First-principles data

Compound; System; Method; Remark; E_form [eV/atom]
CoPS4; sheet; r²SCAN+rVV10; doubtful: it includes the strain energy of another functional's geometry; -0.38